DFT results

* short-circuited capacitor of tetragonal P4mm PbTiO<sub>3</sub>(001) with Ir-terminated IrAl(001) electrodes, 16 cation planes thick, ending in TiO2 below and PbO above, CsCl-type IrAl strained to fit the film, abrupt single-domain model, polarized away from the top interface, at the interface that the polarization points away from: r²SCAN+rVV10 (remark: not checked against measurements; the electrode is strained by up to 8.3%) areal density of contacts from the film's O to the electrode's Ir 6.6 per nm², shortest length of contacts from the film's O to the electrode's Ir 1.98 Å, mean length of contacts from the film's O to the electrode's Ir 1.98 Å, areal density of contacts from the film's Pb to the electrode's Ir 6.6 per nm², shortest length of contacts from the film's Pb to the electrode's Ir 2.68 Å, mean length of contacts from the film's Pb to the electrode's Ir 2.68 Å